Q: What does PET-MAD, harmonic, on a structure that the potential relaxed and DFT didn't give for Sr$_{4}$SiSe$_{2}$ (space group I$\bar{4}$2d)?
A: The lowest optical phonon at Γ (negative if imaginary) by a learned potential is 48 cm⁻¹, the highest phonon at Γ without the LO shift by a learned potential is 251 cm⁻¹, the lowest phonon among the waves that double the cell (negative if imaginary) by a learned potential is 41 cm⁻¹, the most imaginary phonon (negative, or 0 if there is none) by a learned potential is 0 cm⁻¹, the top of the phonon spectrum by a learned potential is 265 cm⁻¹ and the mean phonon frequency by a learned potential is 118 cm⁻¹.

Q: What does r2SCAN+rVV10 give for Sc$_{2}$WN$_{4}$ (scandium tungsten nitride) (space group Pnma)?
A: The calculated least direct gap is 2.32 eV.

Q: What does r2SCAN+rVV10 give for WP$_{2}$Se$_{7}$ (space group C2)?
A: The calculated band gap is 0.42 eV.

Task: estimate the DFT-r2SCAN result for BaMn$_{3}$S$_{4}$ (barium manganese sulfide) (space group R$\bar{3}$m).
Answer: net moment 0.00 μB/atom

Task: estimate the DFT-r2SCAN result for BaGdO (barium gadolinium oxide) (space group I4/mmm).
Answer: energy of formation -2.00 eV/atom

Q: What does DFT-r2SCAN give for Ga2GeO5 (space group R-3m)?
A: The volume is 12.3 Å³/atom.

Q: What does DFT-r2SCAN give for Mg$_{2}$FeH$_{6}$ (magnesium iron hydride) (space group Fm$\bar{3}$m)?
A: The net moment is 0.00 μB/atom.

Q: What does r2SCAN+U give for Y$_{2}$NiF$_{8}$ (yttrium nickel fluoride) (space group C2/m) (remark: the magnetic order is undecided)?
A: The net moment is 0.00 μB/atom.

Task: estimate the DFT-r2SCAN result for BaAuGaSe$_{3}$ (barium gold gallium selenide) (space group C2/m).
Answer: volume 28.4 Å³/atom

Task: estimate the DFT-r2SCAN result for TaMo2C2 (space group Pnma).
Answer: density 11.05 g/cm³, energy above competing phases 19 meV/atom, cohesive energy 7.22 eV/atom and states at Fermi level 0.45 per eV per atom

Q: What does DFT-PBEsol give for the (102) facet of Y$_{2}$Fe$_{3}$RhGe$_{4}$ (yttrium iron rhodium germanide) (space group P$\bar{4}$m2) (no spin)?
A: The surface energy is 1.86 J/m2.

Task: estimate the DFT-HSE06 result for LiCuMn3Se4 (space group P-43m).
Answer: volume 23.4 Å³/atom

Q: What does DFT-r2SCAN give for Li3O (space group Fd-3m)?
A: The energy of formation is -1.35 eV/atom.

Q: What does DFT-r2SCAN give for Cu$_{2}$C (copper carbide) (space group P2$_{1}$/m)?
A: The energy of formation is 0.53 eV/atom.

Q: What does r2SCAN+rVV10 give for Y2Te2S (space group Pmmn)?
A: The volume is 32.0 Å³/atom.

Task: estimate the r2SCAN+U result for the (10$\bar{5}$) facet of Mn$_{2}$MoF$_{7}$ (manganese molybdenum fluoride) (space group P2$_{1}$).
Answer: surface energy 0.56 J/m2